DFT results

r2SCAN gives the (101̄0) face of AlFeCu₂O₄ [P3̄m1] (4.9 Å film) a surface formation energy of 0.8 J/m².

r2SCAN gives In replacing Zn (site 1 of 2) in GaZn₂Ag [R3m] (25% In) an electronic density of states near the Fermi level (within about 0.4 eV) of 0.284 states/eV per atom.

vdW-DF2 predicts that Te replacing B in Pt₂B [P6₃/mmc] (1 in 8) has an electronic density of states near the Fermi level (within about 0.4 eV) of 0.466 states/eV per atom.

LDA gives a neutral vacancy on the Cu sublattice in Cu₂AgAu [Pmmm] (32-atom cell, from the pure elements) (remark: doubtful: it includes the strain energy of another functional's geometry) a formation energy of 1.0 eV.

LDA gives the (112̄0) face of Al₄N₂PAs [P3m1] (8.8 Å film) a valence band maximum below the vacuum level of 4.9 eV.

SevenNet-0 (machine-learned potential) predicts that the (100) face of ordered Ga₀.₂Al₀.₈P₀.₂As₀.₈ [Imm2] (8.0 Å film) has a surface formation energy of 0.6 J/m².

BEEF-vdW predicts that the (110) face of InRu₂Ta [Fm3̄m] (8.9 Å film) has a calculated E_g of 0.0 eV.

HSE06 predicts that AlIn₆N₇ [R3m] has a calculated largest energy gap near the Fermi level of 0.833 eV and a calculated E_gap (HOMO-LUMO) of 0.833 eV.

r2SCAN gives a slab cut parallel to the (101) plane of ZrScSe (about 10 Å thick (on the ordered crystal's own axes), with Ga for the outermost Sc) an electronic density of states near the Fermi level (within about 0.2 eV) of 0.717 states/eV per atom.

r2SCAN+rVV10 predicts that Si substituting for O in Ca4IrO6 [R-3c] (1 in 24) (remark: doubtful: it includes the strain energy of another functional's geometry) has a substitution energy of 5.2 eV.

WC gives the (001) face of CuAgSb [P4/nmm] (12.6 Å film) (remark: doubtful) an electronic density of states near the Fermi level (within about 0.2 eV) of 0.455 states/eV per atom.

HLE17 gives the (100) face of Cd₂MgSSe₂ [Imm2] (12.6 Å film) a valence band maximum below the vacuum level of 7.3 eV.

HISS predicts that CuPd₆Pt [P4/mmm] has an electronic density of states near the Fermi level (within about 0.4 eV) of 0.944 states/eV per atom.

r2SCAN predicts that Al₇Ni₅Rh₂ [P2/m] has a lattice parameter along the a axis of 6.545 Å, a b-axis length of 2.886 Å and a cell length c of 9.132 Å.

r2SCAN gives InZn₂LaMg [I4̄m2] an electronic density of states near the Fermi level (within about 0.2 eV) of 0.512 states/eV per atom.

r2SCAN predicts that the neutral H interstitial in ordered Sn₀.₀₆₂₅Ge₀.₈₇₅Si₀.₀₆₂₅ [R3m] (48-atom cell) (remark: doubtful) has a total spin magnetic moment of the cell of 0.491 μ_B and a maximum site-projected spin moment of 0.021 μ_B.